According to r2SCAN+rVV10//rev-vdW-DF2, the reaction of adsorbed acac with adsorbed O to give adsorbed CH3C(O)CHC(CH2)O and OH on Ni(111) (acac: acetylacetonate) (remark: not checked against measurements) has a ΔE_rxn (species adsorbed separately) of -0.08 eV.

At the r2SCAN+rVV10 level, the reaction [C2H3O2]* + HfCp2Me2 → Me* + [C2H3O2]Hf(C5H5)2Me (HfCp2Me2 = bis(cyclopentadienyl)dimethylhafnium) at a full inhibitor layer of acetic acid (bound by AcOH + OH* → C2H3O2* + H2O; 3.4 per nm²) on amorphous SiO2 with 4.1×10¹⁴ OH/cm² (1.45 nm² cell) (remark: not checked against measurements; one patch of a glass that a learned potential made; the separated products may be too high; the slab has a lower form) shows an energy of the separated products relative to the separated reactants of -0.89 eV.

According to rev-vdW-DF2//r2SCAN+rVV10, the reaction Hf(NMe2)4 → HfC8H24N4(H)* (in which the surface's O-H bond parts, with what it took from the surface in brackets; Hf(NMe2)4 = tetrakis(dimethylamido)hafnium) at a full inhibitor layer of pivalic acid (bound by tBuCOOH + OH* → C5H9O2* + H2O; 3.3 per nm²) on amorphous HfO2 with 6.7×10¹⁴ OH/cm² (1.19 nm² cell) (remark: not checked against measurements; a product has no bond to the surface, and might desorb; one patch of a glass that a learned potential made) has an energy change of reaction from isolated reactants to adsorbed products of 0.68 eV.

At the rev-vdW-DF2//r2SCAN+rVV10 level, the reaction N-H* + WF6 → N-WF5* + HF at a full inhibitor layer of acetylacetone (enol) (bound by Hacac + NH2* → C5H7O2* + NH3; 3.4 per nm²), less one molecule per cell, on a-Si3N4 with 4.3 NH2/nm² and 4.3 NH/nm² (1.16 nm² cell) (remark: not checked against measurements; its edge-sharing tetrahedra may be unusually reactive; one patch of a glass that a learned potential made; the slab has a lower form) shows an energy change of reaction from isolated reactants to adsorbed products of 1.23 eV and an energy of the separated products relative to the separated reactants of 1.43 eV.